Calculated properties

At the PBEsol level, Hf2GaSb3 (space group P-4m2) (remark: doubtful) shows a Drude plasma energy ħω_p along the c axis of 2.188 eV and a ρ0λ along c of 68.32 10⁻¹⁶ Ω m². At the PET-MAD-S 1.6 (machine-learned potential) level, RbCs4F5 (space group C2/m) shows a modulus of rigidity (Hill average) of 11.56 GPa, an E_VRH of 29.95 GPa, a maximum zone-centre vibrational frequency of the computational cell of 211.9 1/cm, a polycrystalline Poisson's ratio ν (Hill average) of 0.295, a longitudinal sound speed in the polycrystalline material of 2.970 km/s and a transverse acoustic velocity vT in polycrystalline form of 1.600 km/s. At the r²SCAN level, tetragonal ordered InP0.8Sb0.2 (space group I-4m2) ((001)-plane biaxial strain: -2%) shows a strain perpendicular to the (001) plane of 2.152 %. According to r²SCAN, tetragonal PbSnSe2 (space group P4/mmm) ((001)-plane biaxial strain: +1.6%) has a lattice constant a of 4.386 Å, a c-axis length of 6.080 Å, a ρ of 6.869 g/cm³, a mean NN distance of 3.040 Å, a minimum distance from Pb to its nearest neighbors of 3.040 Å and a maximum first-shell Pb–neighbour separation r_max of 3.102 Å. According to HSE06, rhombohedral RbBrF2 (space group R-3m) ((0001)-plane biaxial strain: -2.25%) has a theoretical bandgap energy of 4.52 eV. According to WC, tetragonal Hf4AlP (space group I422) has a density of states within about 0.2 eV of the Fermi energy of 0.407 states/eV per atom. When Au2Al (phase not stated) is measured, the band gap is 0 eV (metallic, no gap). At the HSE06 level, monoclinic Au2Al (space group P21/m) shows a theoretical bandgap energy of 0.00 eV. According to r²SCAN, tetragonal LiCa2NSe (space group P4/mmm) (remark: doubtful) has an average high-frequency dielectric constant of 5.803 and a mean long-wavelength refractive index of 2.409. At the WC level, tetragonal PdNi2ZnCd2 (space group I4mm) shows a density of states within about 0.4 eV of the Fermi energy of 0.417 states/eV per atom. At the PBEsol level, cubic Li2TlP (space group Fm-3m) shows a modulus of rigidity (Hill average) of 19.34 GPa, an E_VRH of 50.78 GPa, a second-order elastic constant C11 of 96.98 GPa, a second-order elastic constant C12 of 19.28 GPa, a second-order elastic constant C44 of 11.63 GPa and a polycrystalline Poisson's ratio ν (Hill average) of 0.313. At the r²SCAN level, tetragonal Cu2CaGeTe4 (space group I-42m) ((100)-plane biaxial strain: -1.6%) shows an elastic strain energy of 1.749 meV per atom and an average in-plane normal stress (+ tensile, − compressive) of -0.577 GPa. At the SG4 level, PbAl2S4 (space group I422) shows an E_f of -0.87 eV per atom. At the r²SCAN+SOC level, rhombohedral In2Al3As2Sb3 (space group R3m) shows a theoretical bandgap energy of 0.00 eV. At the r²SCAN level, cubic WSi (space group P213) shows a volume of 14.4 Å^3/atom. At the r²SCAN level, Zn3Al (space group C2/m) shows a minimum distance from Zn to its nearest neighbors of 2.629 Å and a maximum first-shell Zn–neighbour separation r_max of 2.917 Å. At the GAM level, monoclinic GeSnS2Se2 (space group Cm) (constrained to the ZrSnS2Se2 lattice) shows a theoretical direct band gap of 0.618 eV. At the vdW-DF-cx level, SrMg2Sn2 (space group I4/mmm) shows a second-order elastic constant C33 of 75.35 GPa, a second-order elastic constant C44 of 13.01 GPa, a polycrystalline Poisson's ratio ν (Hill average) of 0.315, a longitudinal sound speed in the polycrystalline material of 3.864 km/s, a transverse acoustic velocity vT in polycrystalline form of 2.008 km/s and an elastic-constant Debye temperature TD of 219.9 K. According to r²SCAN, Pt2NiCuAl2 (space group R3m) (remark: without LO-TO splitting) has a maximum zone-center phonon frequency (no LO-TO splitting) of 328 1/cm. According to MACE-MPA-0 (machine-learned potential), tetragonal Cu2CdPbTe4 (space group I-42m) has a modulus of rigidity (Hill average) of 9.64 GPa, an E_VRH of 26.55 GPa, a second-order elastic constant C11 of 45.51 GPa, a second-order elastic constant C12 of 32.74 GPa, a second-order elastic constant C13 of 31.21 GPa and a second-order elastic constant C33 of 44.25 GPa. According to BLYP, orthorhombic WSi5C6 (space group C222) (remark: doubtful: it includes the strain energy of another functional's geometry) has an E_f of 0.06 eV per atom. According to MS1, InAlPSb (space group Pmc21) has a reciprocal of the direction-averaged inverse hole effective mass of 0.266 m_e. At the DSH level, monoclinic Cd2MnI5Cl (space group Cm) (uniaxial strain ε = -1.5% along [100]) shows a magnetic moment of 0.56 Bohr magnetons per atom. According to HSE06+D3(BJ), V4Se4Br3Cl (space group Cm) has a reciprocal of the direction-averaged inverse hole effective mass of 0.843 m_e and a largest single-site spin moment (m_max) of 2.022 μB. At the PET-MAD-S 1.6 (machine-learned potential) level, B2 CoAl (space group Pm-3m) (remark: without LO-TO splitting) shows a maximum zone-center phonon frequency (no LO-TO splitting) of 354 1/cm. At the HSE06 level, trigonal NbVW (space group P-3m1) shows an E_f of -0.02 eV per atom. According to r²SCAN, rhombohedral La2Zr3Zn2 (space group R3m) has a lattice constant a of 5.148 Å, a c-axis length of 22.68 Å, a ρ of 6.529 g/cm³ and a mean NN distance of 2.947 Å. According to r²SCAN, Pb3HgSnS5 (space group R3m) has a reciprocal of the direction-averaged inverse hole effective mass of 0.366 m_e. According to MACE-MPA-0 (machine-learned potential), orthorhombic Ba2Cu3O5 (space group Cmmm) has a modulus of rigidity (Hill average) of 46.08 GPa, an E_VRH of 118.1 GPa, a polycrystalline Poisson's ratio ν (Hill average) of 0.281, a longitudinal sound speed in the polycrystalline material of 5.097 km/s, a transverse acoustic velocity vT in polycrystalline form of 2.812 km/s and an elastic-constant Debye temperature TD of 373.9 K. At the r²SCAN+D3(BJ) level, CH2ClF (space group P21) (at 4 GPa) (remark: without LO-TO splitting) shows a maximum zone-center phonon frequency (no LO-TO splitting) of 3249 1/cm. According to HISS, orthorhombic HfMo3C4 (space group Cmmm) (constrained to the HfTa3C4 lattice) has a density of states within about 0.2 eV of the Fermi energy of 0.419 states/eV per atom. According to LDA, monoclinic TaWSe3S (space group Pm) ((001)-plane biaxial strain: +1.5%) has a density of states within about 0.2 eV of the Fermi energy of 0.493 states/eV per atom. At the PET-OMat-S (machine-learned potential) level, BeZn2SeTeS (space group Cm) shows a transverse acoustic velocity vT in polycrystalline form of 2.562 km/s and an elastic-constant Debye temperature TD of 302.5 K.